Computed values

Compound; Case; Theory; Remark; Reaction energy for separately adsorbed reactants and products [eV]
elementary step HI* → H* + I* over the silicon-terminated (112) facet of tetragonal MoSi2 with oxygen preadsorbed at 14.5 atoms nm⁻²; simulation cell of 1.24 nm² in the surface plane; rev-vdW-DF2; "not checked against measurements; the surface itself rearranges; the layer has a lower arrangement that the search missed; may include a further rebuilding of the surface; the products may have a lower form, or attract"; -1.56